First-principles data

A Ga atom (bonded to 4 O; 2.70 Å from the defect) at interstitial H (charge -1; as a hydroxyl; nearest metals Ga at 2.3 Å, Zn at 2.5 Å, Ga at 2.7 Å, Ga at 2.8 Å and Zn at 3.0 Å) in amorphous InGaZnO4 of low density (4.75 g/cm³) was studied in r²SCAN (remark: not checked against measurements; a learned potential made the glass; it may ionize in a larger cell; metals trap two of the electrons, and in HSE06 such forms are almost never as stable as charge +1; includes a lasting rearrangement of the glass; without the cell's charged background, about 0.2 eV higher per unit of positive charge; with the core hole its sign may differ), where its initial-state Ga 1s core-level shift (CLS) from the mean Ga binding energy in the defect-free film equals 0.20 eV and its initial-state ΔBE(Ga 1s) vs. the same atom without the defect equals -0.17 eV.